DFT results

ZrF$_{4}$ in amorphous form, reaction ZrCl3* + F* + HCl(g) → ZrCl4* + HF(g) at a top Zr atom (originally bonded to 6 F), surface area of 1.39 nm² per cell; RPBE//r2SCAN+rVV10 (remark: not checked against measurements; a state may be metastable; one site of one small amorphous model); reaction energy of the ligand uptake step: 0.88 eV
gas-phase dissociative ionization e⁻ + WO2(OEt)2 → WO(OEt)2 + O⁺ + 2 e⁻; B2GP-PLYP-D3(BJ)//ωB97X-D3(BJ) (remark: not checked against measurements); E$_{th}$ (thermochemical, 0 K): 20.72 eV
4H-SiC (P6$_{3}$mc), phosphorus–hydrogen defect pair ($\mathrm{P_{Si}}$–$\mathrm{H_{i}}$), 4H polytype, charge 0, Cs symmetry, local vibrational mode: the 2nd highest of 5; RPBE at r2SCAN's lattice; harmonic vibrational frequency: 1466 cm^-1
dissociation step H$_{2}$(ad) → 2 H(ad) on tetragonal MoSi$_{2}$(112) with Si termination and 9.7 × 10¹⁴ preadsorbed H atoms per cm², in-plane cell area 1.24 nm²; r2SCAN+rVV10//rev-vdW-DF2 (remark: the same calculation in rev-vdW-DF2 missed its lab check on clean surfaces' barriers; the barrier may be too high, as the path starts above the reactants' lowest state; the surface itself rearranges; the layer rearranges into a higher form than its reference, and a lower one may exist; DFT didn't follow the whole path); activation energy (E$_{a}$) relative to the adsorbed reactant state: 1.37 eV; apparent activation energy relative to the gas-phase reactant: 1.30 eV
C at the Σ9 (111)/(-1-15)[1-10] asymmetric tilt grain boundary in fcc Cu, interstitial site, solute coverage 1.0 atoms/nm²; LAK + Landauer transport (remark: the same calculation in r2SCAN missed its lab check on pure metals' clean boundaries; a lower structure may exist; may not be converged); RA_doped − RA_clean: 0.098 fΩ m²; area-specific resistance: 0.244 fΩ m²; average electron reflection coefficient, incident from the (111) grain: 21.1 %; average electron reflection coefficient, incident from the ($\bar{1}$$\bar{1}$5) grain: 21.8 %; specific Landauer conductance (per unit area): 0.8803 ×10¹⁵ S/m²
Ar–Ge pair (neutral atoms, isolated), energies in the center-of-mass system, classical scattering by the repulsive branch of the lowest state identified; scalar-relativistic r2SCAN (remark: not checked against measurements); diffusion cross-section Q⁽¹⁾ at E = 100 eV: 3.73 Å²; diffusion cross-section Q⁽¹⁾ at E = 300 eV: 2.12 Å²; diffusion cross-section Q⁽¹⁾ at E = 1000 eV: 1.06 Å²; diffusion cross-section Q⁽¹⁾ at E = 3000 eV: 0.514 Å²
perovskite SrTiO$_{3}$ with 5 Sr replaced by Ba in a supercell of 8 formula units, single stress-free SQS cell, Cm; r2SCAN+rVV10 (remark: not checked against measurements); maximum oxygen offset with respect to its site in the ideal structure: 0.06 angstrom
cleavage of the Si-N bond in Si(NHSiH$_{3}$)$_{3}$-NH$_{2}$ (Si3N4 cluster model) by aqueous HF in the presence of acetic acid, microsolvated by 3 additional H2O, c(preassociated etchant) = 1 mol/L, associative path; ωB97M-V/C-PCM//B3LYP-D4 (remark: this method missed its lab check; ωB97M-V's Si-N barriers are far below those from measured etch rates); ΔG‡ at 25 °C (maximum rise in G from the reactants or any prior minimum): 24.3 kJ/mol; log₁₀(k$_{TST}$/s⁻¹) per bond (25 °C, [preassociated etchant] = 1 M): 8.5
hexagonal TiBaSe$_{3}$; r2SCAN (remark: without dispersion, so weakly bound layers or chains may lie too far apart); length of lattice vector a: 7.088 angstrom; unit cell dimension c: 6.040 angstrom [experimental value: a = 7.054, c = 6.033 Å (2H-BaNiO3 type)]
gas-phase reaction SiCl(CH3)3 + Si(OH)3(Si(OH)3) → Si(CH3)3(Si(OH)3) + SiCl(OH)3, second reactant: a molecular model of an oxygen vacancy, which is an Si-Si bond; surface modeled: silica; transition-state theory with Eckart tunneling on r2SCAN-D4//ωB97X-D3(BJ) (remark: not checked against measurements; another of the model's groups binds in the highest saddle, which may lie too low); decadic logarithm of the reaction rate constant in cm³ per molecule per second at 100 °C in the high-pressure limit: -44.1; decadic logarithm of the reaction rate constant in cm³ per molecule per second at 200 °C in the high-pressure limit: -38.4; decadic logarithm of the reaction rate constant in cm³ per molecule per second at 300 °C in the high-pressure limit: -34.6; decadic logarithm of the reaction rate constant in cm³ per molecule per second at 400 °C in the high-pressure limit: -32.0
second transition state in the aqueous cleavage of the Sn-O bond of Sn(OH)3-OIn(OH)2(H2O) (a cluster model of an oxide of In, Ga, Zn or Sn, such as IGZO or ITO) by F⁻, 3 further explicit waters, etchant at 1 mol/L, a path on which the metal first binds the new group; at this point: Sn-O breaks; ωB97M-V/SMD//B3LYP-D4; Wiberg bond order (WBO) of the tin–oxygen bond to the leaving group: 0.06; IAO partial charge of the central Sn: 1.97 e; IAO charge on the leaving O: -0.94 e
Mg substituting for one W atom in the first layer of the W(110) surface; RPBE on rescaled rev-vdW-DF2 geometries (remark: the same calculation in rev-vdW-DF2 missed its lab check on pure metals); E$_{sub}$ (Mg replacing W, solid Mg and W as references): -0.09 eV; solute segregation energy (zero at the corresponding site 4.4 Å deep, negative where this site is more stable): -1.33 eV
gaseous Si(NEt2)(OMe)3, name: (diethylamino)trimethoxysilane; ωB97M-V without VV10//ωB97X-D3(BJ); permanent dipole moment (PDM): 1.00 D
zinc blende SiGe, tantalum on the silicon site, atomically ordered alloy, net magnetization 1 μB/cell (q = 0), 2 μB/cell (q = -1); HSE06 (remark: such values missed their lab check); emission FWHM at 0 K for electron capture in charge state 0: 0.06 eV; full width at half maximum of the emission band at 0 K for hole capture at charge -1: 0.06 eV
B- and P-doped silica glass with B:P:Si = 3:2:14 (simulated as Si$_{28}$B$_{6}$P$_{4}$O$_{75}$), reaction B-O + HF → B-F + H-O of one molecule with one B-O bond, for cleavage of an individual 1.35 Å B–O bond chosen for a low-lying transition state, target B bearing 3 O, departing O shared by 1 B and 1 Si, bridging angle 155°; r2SCAN+rVV10 (remark: the glass is a bond-switching model); calculated E$_{g}$(Γ) before the molecule arrives: 5.78 eV
cubic In$_{2}$O$_{3}$, nitrogen–hydrogen defect pair ($\mathrm{N_{O}}$–$\mathrm{H_{i}}$), lowest-energy configuration for each charge state; DD-r2SCAN (remark: not checked against measurements); lowest eigenvalue of the elastic dipole tensor in charge state 0 (positive for lattice expansion): 3.1 eV; intermediate principal elastic dipole component, charge 0 (sign convention: positive = expansive): 3.9 eV; highest principal component of the elastic dipole tensor, P$_{max}$ (charge state 0, positive for expansion of the host): 5.0 eV